At the ωB97M-V/SMD//B3LYP-D4 level, the aqueous cleavage of the Ge-Ge bond of Ge(GeH3)(OH)F-GeH3 (a cluster model of germanium) by F⁻ (3 further explicit waters, etchant at 1 mol/L, an alternative to the lowest path found, associative path) (remark: this method missed its lab check; rough, as a constrained structure stands in for a saddle; ωB97M-V's barriers for Ge and SiGe are far above those from measured etch rates) shows a Gibbs free energy barrier at 25 °C (largest rise from the reactants or any preceding minimum) of 123.1 kJ/mol.
According to r2SCAN-D4/SMD//B3LYP-D4, cleavage of the Sn-O bond of a Sn(OH)₃-OIn(OH)₂(H₂O) model cluster (oxide of In, Ga, Zn or Sn, e.g. IGZO, ITO) by H₃PO₄ in water (microsolvated by 3 additional H2O, etchant at 1 M, associative route (new group binds the metal first), not the lowest identified) (remark: this method missed its lab check; the metal has fewer neighbors than in many solids, so may react far more easily than its film; the metal may hold too few waters; ωB97M-V's barriers on metals are below measured ones; forms with a further bridge, which can be much lower, were left out) has a Gibbs free energy barrier at 25 °C (largest rise from the reactants or any preceding minimum) of 60.5 kJ/mol.
At the r2SCAN-D4/SMD//B3LYP-D4 level, the aqueous cleavage of the Ge-Ge bond of Ge(GeH₃)₂(OH)-GeH₃ (a cluster model of germanium) by F⁻ with NH₄⁺ (microsolvated by 3 additional H2O, c(preassociated etchant) = 1 mol/L, direct path without an adduct) (remark: this method missed its lab check; ωB97M-V's barriers for Ge and SiGe are far above those from measured etch rates) shows a Gibbs free energy barrier at 25 °C (largest rise from the reactants or any preceding minimum) of 119.4 kJ/mol and a log10 of the per-bond transition state theory rate in s⁻¹ at 25 °C with 1 M preformed etchant complex of -8.1.
According to LC-ωPBE-D3(BJ)/SMD//B3LYP-D4, the reaction of Sc(OH)F(H₂O)–NHSc(OH)₂(H₂O) (model compound for ScN) with HF and the H₃O⁺ ion that cleaves the Sc–N linkage in water (reactants plus 3 explicit H2O, preformed etchant complex conc. 1 M, incoming group attaches to the metal first) (remark: this method missed its lab check; the metal has fewer neighbors than in many solids, so may react far more easily than its film; the metal may hold too few waters; ωB97M-V's barriers on metals are below measured ones; forms with a further bridge, which can be much lower, were left out) has a Gibbs free energy barrier at 25 °C (largest rise from the reactants or any preceding minimum) of 53.2 kJ/mol and a log10 of the per-bond transition state theory rate in s⁻¹ at 25 °C with 1 M preformed etchant complex of 3.5.
At the ωB97M-V/C-PCM//B3LYP-D4 level, the cleavage of the Zr-O bond in Zr(OSiH₃)₂(OH)-OSiH₃ (a model cluster for Zr silicate) by aqueous HCl (reactants plus 3 explicit H2O, preformed etchant complex conc. 1 M, incoming group attaches to the metal first) (remark: this method missed its lab check; B3LYP-D4 and ωB97M-V disagree, so the saddle may be misplaced; the metal has fewer neighbors than in many solids, so may react far more easily than its film; the metal may hold too few waters; ωB97M-V's barriers on metals are below measured ones; forms with a further bridge, which can be much lower, were left out) shows a Gibbs free energy barrier at 25 °C (largest rise from the reactants or any preceding minimum) of 62.9 kJ/mol and a log10 of the per-bond transition state theory rate in s⁻¹ at 25 °C with 1 M preformed etchant complex of 1.8.
According to PBE0-D3(BJ)/SMD//B3LYP-D4, the aqueous cleavage of the Si-Si bond of SiHF-Si on an edge of a ten-atom cage cut from silicon and capped with H, as on a (100) face (a cluster model of silicon) by acid hydrolysis with H3O⁺ (associative pathway, second alternative to the lowest one located, 3 additional explicit waters, etchant concentration 1 mol/L) (remark: this method missed its lab check; rough, as a constrained structure stands in for a saddle; probably too high, as the hydronium must stay beside the bond) has a Gibbs free energy barrier at 25 °C (largest rise from the reactants or any preceding minimum) of 156.1 kJ/mol.
According to DLPNO-CCSD(T)/CBS//B3LYP-D4 plus ωB97M-V/SMD solvation, the scission of the Si-N bond of SiF₃-NHSiH₃ (a Si3N4 model cluster) by OH⁻ in aqueous solution (1 extra explicit H2O, 1 M etchant, associative mechanism) (remark: this method missed its lab check; with so few waters the barrier may be far off; ωB97M-V's Si-N barriers are far below those from measured etch rates) has a Gibbs free energy barrier at 25 °C (largest rise from the reactants or any preceding minimum) of 76.0 kJ/mol and a common logarithm of the transition-state theory (TST) rate per bond per second in 1 molar etchant at 25 °C of -0.5.
At the ωB97M-V/C-PCM//B3LYP-D4 level, the aqueous-phase oxidation of SiF₃-SiH(SiH₃)₂ (a model cluster for silicon) by HO₂⁻ at the Si-Si bond (3 additional explicit waters, etchant concentration 1 mol L⁻¹, via a stepwise oxidation mechanism, not the lowest route located) (remark: this method missed its lab check; rough, as a constrained structure stands in for a saddle) shows a Gibbs free energy barrier at 25 °C (largest rise from the reactants or any preceding minimum) of 50.3 kJ/mol.